r²SCAN run on AlTi3C4 in Pm-3m, cubic, at 600 K finished: 100 × F_cubic/F_harmonic at classical thermal displacements = 16, 4ph percentage of the scattering rate of heat-carrying modes = 10, percentage contribution of tunneling to thermal conductivity = 4
r²SCAN run on Cu3Ce3Sb4 in I-43d, cubic, at 600 K finished: 100 × F_cubic/F_harmonic at classical thermal displacements = 24, 4ph percentage of the scattering rate of heat-carrying modes = 10, percentage contribution of tunneling to thermal conductivity = 20
r2SCAN+U run on Pd3FeBi2O8 in P-1, triclinic, at 300 K finished: 100 × F_cubic/F_harmonic at classical thermal displacements = 15, 4ph percentage of the scattering rate of heat-carrying modes = 7, percentage contribution of tunneling to thermal conductivity = 6
r2SCAN+rVV10 run on Mg4Se3S in Pmn2_1, orthorhombic, at 300 K finished: 100 × F_cubic/F_harmonic at classical thermal displacements = 21, 4ph percentage of the scattering rate of heat-carrying modes = 12, percentage contribution of tunneling to thermal conductivity = 1
r2SCAN+U run on Ni2MnPtO8 in P2/m, at 600 K finished: 100 × F_cubic/F_harmonic at classical thermal displacements = 20, 4ph percentage of the scattering rate of heat-carrying modes = 7, percentage contribution of tunneling to thermal conductivity = 7
r²SCAN run on GaScO3 in P6_3cm, hexagonal, at 600 K finished: 100 × F_cubic/F_harmonic at classical thermal displacements = 21, 4ph percentage of the scattering rate of heat-carrying modes = 7, percentage contribution of tunneling to thermal conductivity = 17
r²SCAN run on Cu3Mg2SbO6 in R-3c, at 600 K finished: 100 × F_cubic/F_harmonic at classical thermal displacements = 23, 4ph percentage of the scattering rate of heat-carrying modes = 22, percentage contribution of tunneling to thermal conductivity = 10
r2SCAN+rVV10 run on AgLaSe2 in P2_1/c, monoclinic, at 300 K finished: 100 × F_cubic/F_harmonic at classical thermal displacements = 22, 4ph percentage of the scattering rate of heat-carrying modes = 12, percentage contribution of tunneling to thermal conductivity = 22